Computed values

| formula | symmetry | theory | heat of formation [eV/atom] |
|---|---|---|---|
| SnIn2K2O6 | Cmcm, no. 63 | r²SCAN | -1.9 |
| Al3Fe3Mn2 | Immm, no. 71 | r²SCAN | -0.2 |
| Rb2CaTe2O6 | R-3m, no. 166 | r²SCAN | -1.8 |
| Ni4Pd | I4/mmm | r²SCAN | 0.0 |
| perovskite CrNdO3 | - | r²SCAN+U | -3.2 |
| PbP2S6 | R3, no. 146 | r²SCAN+rVV10 | -0.3 |
| Y2GeAs | Cmcm, no. 63 | r²SCAN | -1.4 |
| CuIn3P2S2 | P-4m2 | r²SCAN+rVV10 | -0.5 |